Compound & Case & Theory & Remark & Result \\
\hline
the reaction NH3* + I* → NH2* + HI* on Si/Ti-terminated Ti5Si3(0001) & - & RPBE//rev-vdW-DF2 & not checked against measurements; the program warned about an electronic state & reaction energy for separately adsorbed reactants and products 2.00 eV \\
La$_{2}$Hf$_{2}$O$_{7}$ glass & reaction Hf-O + H2O → Hf-OH + H-O of one molecule with one Hf-O bond, for cleavage of an individual 2.03 Å Hf–O bond chosen for a low-lying transition state, target Hf bearing 6 O, departing O shared by 1 Hf and 3 La at 87°, 95° and 96° to that bond & rev-vdW-DF2 on r2SCAN+rVV10 geometries & the same calculation in r2SCAN+rVV10 missed its lab check on reaction energies; a learned potential made the glass; other bonds change too; the search is unsure in glasses with a metal; the molecule falls apart with no barrier; the attacked bond doesn't fully break; the energy may include a settling of the glass & reaction energy relative to the gas-phase molecule and the pristine glass (negative = exothermic) -0.39 eV \\
ZrSiO$_{4}$ glass & reaction Si-O + H2 → Si-H + H-O of one molecule with one Si-O bond, at a 1.65 Å scissile bond chosen as representative, where the attacked silicon has 4 O ligands and the leaving oxygen binds 1 Si and 2 Zr at 98° and 139° to the bond & rev-vdW-DF2 on r2SCAN+rVV10 geometries & the same calculation in r2SCAN+rVV10 missed its lab check on reaction energies; a learned potential made the glass; the search is unsure in glasses with a metal; the attacked bond doesn't fully break & reaction energy relative to the gas-phase molecule and the pristine glass (negative = exothermic) 1.72 eV \\
amorphous SiO$_{2}$ with 4.1×10¹⁴ OH/cm² & reaction O-H* + O-SiMe2Cl* → (O)2SiMe2* + HCl (later ligand exchange; following O-H* + SiMe2Cl2 → O-SiMe2Cl* + HCl; the grafted Si is bonded to one O of the surface), lateral cell area of 1.45 nm² & rev-vdW-DF2//r2SCAN+rVV10 & not checked against measurements; one patch of a glass that a learned potential made & reaction energy to the separated products 0.55 eV; pre-desorption reaction energy (to adsorbed products) 0.26 eV; desorption energy of the volatile product 0.29 eV \\
Si$_{4}$O$_{5}$N$_{2}$ glass & reaction Si-O + HCl → Si-Cl + H-O of one molecule with one Si-O bond, one site picked for a low-lying TS, d(Si–O) = 1.63 Å, ∠Si–O–Si = 131°, attacked Si bound to 3 O + 1 N, leaving O to 2 Si & r2SCAN on r2SCAN+rVV10 geometries & the same calculation in r2SCAN+rVV10 missed its lab check on reaction energies; a learned potential made the glass; the attacked bond doesn't fully break & reaction energy relative to the gas-phase molecule and the pristine glass (negative = exothermic) 0.70 eV \\
SiH$_{2}$I$_{2}$* → SiHI$_{2}$* + H* on tetragonal WSi$_{2}$(112), Si-terminated, 4.0 N(CH$_{3}$)$_{2}$ nm⁻² precoverage & lateral cell area: 1.24 nm² & r2SCAN+rVV10//rev-vdW-DF2 & not checked against measurements & reaction energy for separately adsorbed reactants and products -0.49 eV \\
SiH$_{4}$* + F* → SiH$_{3}$* + HF* on the Si-terminated HfSi(210) surface (b < c < a) & - & optB88-vdW//rev-vdW-DF2 & not checked against measurements & reaction energy for separately adsorbed reactants and products 1.48 eV \\
RuCl4* → RuCl3* + Cl* on Al/Ru-terminated RuAl(110) & - & rev-vdW-DF2 & this method puts whole depositions too far uphill & reaction energy for separately adsorbed reactants and products 0.30 eV \\
chlorine-passivated Si$_{0.5}$Ge$_{0.5}$(100)-2×1 surface with a single Cl bonded to every dimer atom & etch step (*Si)GeCl3 + *Ge-Cl → *Si + *Ge + GeCl4(g) (GeCl4 leaving, with a neighbour's Cl; once the site has reacted with 2 Cl2), at the Ge that starts bonded to Cl at 2.18, Cl at 2.18, Cl at 2.19, Cl at 2.78 and Si at 2.53 Å, whose 2.53 Å bond breaks, 1.22 nm² cell & rev-vdW-DF2//r2SCAN+rVV10 & not checked against measurements; includes the strain of a crowded layer; may include the relief of strain in an etched pit; one random arrangement of the alloy & reaction energy to the pre-desorption adsorbed state -0.90 eV \\
AlCl2I* → AlClI* + Cl* on the Al-terminated Ni2Al3(10-11) surface & - & RPBE//rev-vdW-DF2 & this method puts whole depositions too far uphill & reaction energy for separately adsorbed reactants and products -0.08 eV \\
the reaction HfHCpN* → HfCpN* + H* on Hf/N-terminated HfN(100) & - & RPBE//rev-vdW-DF2 & this method puts whole depositions too far uphill & reaction energy for separately adsorbed reactants and products 0.78 eV \\
elementary step BN(C(CH$_{3}$)(NCH$_{3}$))(CH$_{3}$)* → B* + Me-amd* over Co(0001) & Me-amd: N,N'-dimethylacetamidinate & rev-vdW-DF2 & not checked against measurements & reaction energy for separately adsorbed reactants and products 1.15 eV \\
the reaction Rh(EtCp)(chd)* + H* → Rh(chd)* + EtCpH* on Rh(100) & EtCpH: 1-ethylcyclopentadiene, chd: 1,3-cyclohexadiene & r2SCAN+rVV10//rev-vdW-DF2 & this method puts whole depositions too far uphill & reaction energy for separately adsorbed reactants and products -2.25 eV \\
reaction Mo(CH2CHCH2)Cp(CO)2* → Mo(CH2CHCH2)Cp(CO)* + CO* on Mo(111) & - & r2SCAN+rVV10//rev-vdW-DF2 & this method puts whole depositions too far uphill; an adsorbate's ring lies on the surface, and has nearly left its metal & reaction energy for separately adsorbed reactants and products -0.53 eV \\
GaP(110) slab, otherwise clean & reaction SiH3* → SiH2* + H* (decomposition of an adsorbed fragment; the group's H moves to a surface Ga atom that is two bonds from its site, and its Si atom bonds to a surface P atom that is three or more bonds from its site) at two bonded surface atoms (Ga-SiH3 and P-H), lateral cell size 1.25 nm² & r2SCAN+rVV10 & not checked against measurements & ΔE$_{rxn}$ -0.04 eV; reaction energy (to the product, at the best site found) -0.20 eV \\
H-covered Ge(001)-2×1 & reaction SiH3(g) + H* → SiH4(g) (abstraction by a radical) at a surface Sn atom next to Ge, lateral cell area of 2.56 nm² & HSE06-D3(BJ)//r2SCAN+rVV10 with a CCSD(T) cluster correction & not checked against measurements & reaction energy ΔE, separated reactants → separated products -1.21 eV; reaction energy excluding product desorption (separated reactants to adsorbed products) -1.49 eV; desorption energy of the volatile product 0.28 eV \\
the reaction MoO(OH)Cl2* → MoOCl2* + OH* on Mo/Si-terminated tetragonal MoSi2(110) & - & RPBE//rev-vdW-DF2 & this method puts whole depositions too far uphill & reaction energy for separately adsorbed reactants and products 0.19 eV \\
reaction Al(N(CH3)2)2* → Al(N(CH3)2)* + N(CH3)2* on Al-terminated D023-ZrAl3(110) & - & rev-vdW-DF2 & this method puts whole depositions too far uphill & reaction energy for separately adsorbed reactants and products 0.03 eV \\
cyclo[CH(SiI)CHCHCHCH]* → cyclo[CH(Si)CHCHCHCH]* + I* on the Ni/Si-terminated NiSi(010) surface (axes b < a < c) & - & optB88-vdW//rev-vdW-DF2 & not checked against measurements & reaction energy for separately adsorbed reactants and products -0.01 eV \\
the reaction Ta(CH3)(NH)Cl2* → Ta(NH)Cl2* + CH3* on N-terminated ε-TaN(10-11) & - & optB88-vdW//rev-vdW-DF2 & this method puts whole depositions too far uphill & reaction energy for separately adsorbed reactants and products -0.56 eV \\
reaction CH2C(CH2)NC* → CH2CCH2* + CN* on Ni-terminated δ-Ni2Si(100) (axes b < a < c) precovered with 7.6 Si per nm² & lateral cell area: 1.05 nm² & RPBE//rev-vdW-DF2 & not checked against measurements & reaction energy for separately adsorbed reactants and products 0.18 eV \\
Hf$_{2}$Si$_{2}$O$_{5}$N$_{2}$ glass & reaction Hf-N + H2 → Hf-H + H-N of one molecule with one Hf-N bond, one typical bond, r = 2.46 Å, θ(Hf–N–X) = 94°/94°/127°, nearest neighbors of attacked Hf: 5 O and 3 N, of leaving N: 1 Si and 3 Hf & rev-vdW-DF2 on r2SCAN+rVV10 geometries & the same calculation in r2SCAN+rVV10 missed its lab check on reaction energies; a learned potential made the glass; other bonds change too; the search is unsure in glasses with a metal & reaction energy relative to the gas-phase molecule and the pristine glass (negative = exothermic) 1.30 eV \\
the reaction Mo(NH3)I3* → Mo(NH2)I3* + H* on Mo/N-terminated β-Mo2N(001) & - & optB88-vdW//rev-vdW-DF2 & this method puts whole depositions too far uphill; close to its periodic image, so may depend on the cell's size; the program warned about an electronic state & reaction energy for separately adsorbed reactants and products -1.27 eV \\
bixbyite-structure In$_{2}$O$_{3}$(111) surface hydroxylated with 3.4 bridge-bonded OH per nm² & reaction O-H* + O-In(acac)2* → (O)2In(acac)* + Hacac (later ligand exchange; following O-H* + In(acac)3 → O-In(acac)2* + Hacac; the grafted In is bonded to one O and one OH of the surface), lateral cell area of 1.78 nm² & rev-vdW-DF2//r2SCAN+rVV10 & not checked against measurements; may be largely strain & reaction energy to the separated products 2.17 eV; pre-desorption reaction energy (to adsorbed products) 1.41 eV; desorption energy of the volatile product 0.77 eV \\
amorphous SiO_x (x = 1.5) in a supercell of composition Si$_{44}$O$_{66}$ & reaction Si-O + H2 → Si-H + H-O of one molecule with one Si-O bond, at one Si–O bond taken as typical, 1.62 Å long and at 148° to the leaving atom's other bond, attacked Si coordinated to 3 O and 1 Si, leaving O to 2 Si & rev-vdW-DF2 on r2SCAN+rVV10 geometries & the same calculation in r2SCAN+rVV10 missed its lab check on reaction energies; the glass is a bond-switching model & reaction energy relative to the gas-phase molecule and the pristine glass (negative = exothermic) 1.66 eV \\
cyclo[C(CH$_{3}$)CH$_{2}$CH$_{2}$CH$_{2}$CH$_{2}$]_ads → cyclo[C(CH$_{3}$)CH$_{2}$CH$_{2}$CH$_{2}$CH]_ads + H_ads at the iridium (100) surface & - & rev-vdW-DF2 & not checked against measurements & reaction energy for separately adsorbed reactants and products -0.74 eV \\
reaction Ni(tmeda)Cl2* + Al(CH3)2* → Ni(tmeda)Cl* + Al(CH3)2Cl* on Ni(111) & tmeda: tetramethylethylenediamine & optB88-vdW//rev-vdW-DF2 & this method puts whole depositions too far uphill; a bond is so stretched that an adsorbate may be little more than its pieces; a pose with a barely broken bond is lower & reaction energy for separately adsorbed reactants and products -0.88 eV \\
transfer of one oxygen atom from N$_{2}$O* to the surface, leaving N$_{2}$*, on Ru(0001) initially covered with 1.9 Cp rings/nm² & lateral cell area: 1.59 nm² & r2SCAN+rVV10//rev-vdW-DF2 & not checked against measurements & reaction energy for separately adsorbed reactants and products -2.79 eV \\
amorphous Al3O3N & reaction Al-O + NH3 → Al-NH2 + H-O of one molecule with one Al-O bond, mean over 3 typical bonds & PBE0-D3(BJ) on r2SCAN+rVV10 geometries & the same calculation in r2SCAN+rVV10 missed its lab check on reaction energies; a learned potential made the glass; the search is unsure in glasses with a metal; at some sites the attacked bond doesn't fully break; at some sites it includes a lasting rearrangement of the glass & reaction energy relative to the gas-phase molecule and the pristine glass (negative = exothermic) 2.10 eV \\
amorphous TiSi2O6 & reaction Si-O + NH3 → Si-NH2 + H-O of one molecule with one Si-O bond, at one 1.64 Å bond picked for a low transition state, with the attacked Si bonded to 4 O, and the leaving O to 1 Si and 1 Ti at an angle of 140° to the bond & r2SCAN+rVV10 & this method missed its lab check on reaction energies; a learned potential made the glass; the search is unsure in glasses with a metal & reaction energy relative to the gas-phase molecule and the pristine glass (negative = exothermic) -0.70 eV \\
ScCl$_{3}$_ad → ScCl$_{2}$_ad + Cl_ad on the (010) facet of ScSi terminated by both Sc and Si (axis lengths c < a < b) & - & RPBE//rev-vdW-DF2 & this method puts whole depositions too far uphill & reaction energy for separately adsorbed reactants and products 0.51 eV \\
Ge(110) capped by a monolayer of F, one on each topmost Ge & etch step (*Ge)(*GeF)GeF2 + F(g) → (*GeF)GeF3 + *Ge• (F• breaking the Ge-Ge back bond; once the site has reacted with 1 F2), A = 1.36 nm² per surface cell & HSE06-D3(BJ)//r2SCAN+rVV10 with a ωB97M-V cluster correction & not checked against measurements & ΔE from the separated reactants to the product -3.46 eV \\